HSE06 gives rock-salt potassium bromide in Fm-3m a theoretical band gap of 5.68 eV. In experiments on it, the band gap is 7.4 eV.

PBE predicts that tetragonal Li2MgGa2 in I41/amd has an energy of formation of -0.14 eV per atom.

optB88-vdW gives tetragonal zirconium silicon telluride in P4/nmm an energy of formation of -0.80 eV per atom.

strained cells' levels (r²SCAN, without spin-orbit coupling) predicts that PdPtSBr2 in Cm (temperature: 300, bands: hse06, carriers: electrons, doping: 19) has an electrons' deformation potential of 0.9 eV.

r2SCAN gives MnPd2Zn in I4/mmm a volume of 14.3 Å³ per atom.

r²SCAN+rVV10, from the optical spectrum predicts that monoclinic LuYC2Br2 in Cm has a plasma energy of the free electrons of 3.85 eV.

r2SCAN predicts that orthorhombic rubidium germanium tribromide in Pna21 has a density of 3.69 g/cm³, an energy above competing phases of -11 meV/atom and a cohesive energy of 2.92 eV/atom.

r2SCAN gives trigonal KSmCu2As2 in P-3m1 a volume of 22.2 Å³ per atom.